Simulation summary

Crystal, Method, Valence offset (film less substrate) [eV], Conduction offset (film less substrate) [eV]
GaP (110) on hexagonal BN (0001), r2SCAN+rVV10 with HSE06 band edges, 1.14, -2.17
LiF (100) on KMgF3 (100), r2SCAN+rVV10 with HSE06 band edges, 0.0416, 2.09
Pm-3m ScF3(100) on C2/m Al2O3(100), r2SCAN+rVV10 with HSE06 band edges, -4.81, -2.66
"TiO2 (100) (P42/mnm) on MoSe2 (0001), fit 2", r2SCAN+rVV10 with HSE06 band edges, -2.67, -0.701
Ga2AsP (100) [zincblende (110)] on MoO3 (100), r2SCAN+rVV10 with HSE06 band edges, 2.94, 1.50
"SnO2 (110) on BaS3 (100), fit 2", r2SCAN+rVV10 with HSE06 band edges, -2.11, -1.71
"Fm-3m K2PtCl6(100) on Fm-3m Tl2PtCl6(100), fit 3", r2SCAN+rVV10 with HSE06 band edges, -0.335, 0.0291
trigonal SiO2 (10-10) on SrCu2O2 (100), r2SCAN+rVV10 with HSE06 band edges, -3.14, 1.63
Fm-3m PbS(111) on P-62m CaAgP(10-10), r2SCAN+rVV10 with HSE06 band edges, -1.09, -0.785
"AlN (0001)A on 4H SiC (0001)B, fit 4", r2SCAN+rVV10 with HSE06 band edges, -1.02, 1.48
ZnO (11-20) on Ba5Ta4O15 (0001), r2SCAN+rVV10 with HSE06 band edges, 0.940, -0.886
ZnF2 (110) on AgAlTe2 (101), r2SCAN+rVV10 with HSE06 band edges, -5.06, -0.866
CaO (100) on MgO (100), r2SCAN+rVV10 with HSE06 band edges, 0.789, -0.592
NaF (100) on AlInP2 (112) [zincblende (110)], r2SCAN+rVV10 with HSE06 band edges, -4.56, 2.09
Fm-3m CaF2(111) on R-3m NiCl2(0001), r2SCAN+rVV10 with HSE06 band edges, -1.17, 4.09
"TeO3 (01-12) on GeAsSe (001), fit 2", r2SCAN+rVV10 with HSE06 band edges, -1.43, -0.561